DFT results

We ran DFT-HSE06 on the (C_B + N_B) complex in h-boron nitride (space group P63/mmc) (remark: some electrons of C_B–N_B(-2) may be the host's own) and found that its total magnetic moment in charge state -2 is 1 Bohr magnetons.
We ran DFT-r2SCAN on a (101)-oriented surface of tetragonal iron cobalt silicide (Fe3Co4Si) (space group I4/mmm) (outermost layer a half layer of Si, subsurface Co) and found that its E_vac − EF is 4.44 eV.
When the point defect H_i in cubic lithium hexahydridoplatinate(IV) (space group Fm-3m) (Δμ from equilibrium with the host's decomposition products) is calculated with r²SCAN with HSE06 band edges, the formation energy with the Fermi level at midgap is 0.73 eV.
We ran DFT-r2SCAN on the (Be_Ga + O_N) complex in wurtzite gallium mononitride (space group P63mc) and found that its E_bind ((Be_Ga–O_N) (q = 0) from Be_Ga (q = -1) + O_N (q = +1), energy released on pairing) is 0.87 eV.
We ran DFT-r2SCAN on a (201)-oriented surface of tetragonal Zr-Ni-In compound Zr2Ni2In (space group P4/mbm) (outermost layer Ni, subsurface Zr) and found that its displacement of surface nickel atoms away from the middle of the slab is -0.27 Å.
When Al on Hf's site next to a vacancy of O in HfZrO4 (space group Pc) (an ordered alloy) is calculated with DFT-r2SCAN, the metastable (3-/2-) triple acceptor level above the valence band is 4.41 eV.
When the point defect S_N in trigonal C1 N2 O2 Sm2 (space group P-3m1) is calculated with DFT-HSE06 (remark: further charges may be stable; 4f levels left out), the (0/+) donor level above the valence band is 2.99 eV, the (0/+) donor level below the conduction band is 2.06 eV, the (-/0) acceptor level above the valence band is 3.05 eV and the (-/0) acceptor level below the conduction band is 2.00 eV.
We ran DFT-HSE06 on a (0001)-oriented surface of trigonal cesium technetium fluoride (Cs2TcF6) (space group P-3m1) (outermost layer Cs, subsurface 3 F, from the bulk band edges) and found that its ionisation energy is 6.57 eV.